First-principles data

| formula | system | theory | remark | difference in gas-referenced transition-state energy between the covered and clean surfaces (covered − clean) [eV] |
|---|---|---|---|---|
| reaction Ru(PhEt)(chd)* + O* → Ru(cyclo[C(CHCH3)CHCHCHCHCH])(chd)* + OH* on Ru(0001) precovered with 5.0 O per nm² | 1.59 nm² cell, PhEt: ethylbenzene, chd: 1,3-cyclohexadiene | r2SCAN+rVV10//rev-vdW-DF2 | the same calculation in rev-vdW-DF2 missed its lab check on clean surfaces' barriers; the clean surface's cell may differ in width | 0.84 |
| *MoOCl₄ → *MoOCl₃ + *Cl on Mo(110) predosed with zinc to 14.3 atoms nm⁻² | surface cell area 1.12 nm² | r2SCAN+rVV10//rev-vdW-DF2 | the same calculation in rev-vdW-DF2 missed its lab check on clean surfaces' barriers; DFT didn't follow the whole path; it binds differently on the clean surface; the clean surface's value is doubtful | 3.98 |
| the reaction Ir(EtCp)(cod)* → Ir(cyclo[CCH2CH2CHCHCH2CH2CH])(EtCp)* + H* on Ir(111) precovered with 3.7 NH per nm² | 1.61 nm² cell, cod: 1,5-cyclooctadiene | RPBE//rev-vdW-DF2 | the search may have missed a lower arrangement of the layer; it binds differently on the clean surface | 0.41 |
| MoOBr(ads) → MoBr(ads) + O(ads) on tetragonal MoSi₂(112) (Si termination, O precoverage 12.1 nm⁻²) | surface cell area 1.24 nm² | RPBE//rev-vdW-DF2 | the layer has a lower arrangement that the search missed; the barrier may be too high, as the path starts above the reactants' lowest state; the surface itself rearranges; the layer rearranges into a higher form than its reference, and a lower one may exist; may include a further rebuilding of the surface | 3.44 |
| *HCOOH → *COOH + *H on Rh(111) predosed with chlorine to 6.0 atoms nm⁻² | surface cell area 1.01 nm² | RPBE//rev-vdW-DF2 | the clean surface's value is doubtful | 0.27 |
| reaction Ni(Cp)* → Ni* + (Cp)* on Al/Ni-terminated NiAl(110) precovered with 12.8 Al per nm² | surface cell area 0.94 nm² | r2SCAN+rVV10//rev-vdW-DF2 | the same calculation in rev-vdW-DF2 missed its lab check on clean surfaces' barriers; the barrier may be too high, as the path starts above the reactants' lowest state; the saddle is mainly another motion than the bond's breaking; it binds differently on the clean surface | -1.51 |
| the reaction SiH4* → SiH3* + H* on Si-terminated C54-TiSi2(111) precovered with 7.3 Cl per nm² | 1.36 nm² cell | optB88-vdW//rev-vdW-DF2 | the same calculation in rev-vdW-DF2 missed its lab check on clean surfaces' barriers; the layer has a lower arrangement that the search missed; the surface itself rearranges; counts from the reactant's rearranged layer; the top may be too high, as its layer is in a higher form than the reactant's; may include a further rebuilding of the surface; the clean surface's value is doubtful; it binds differently on the clean surface | 0.65 |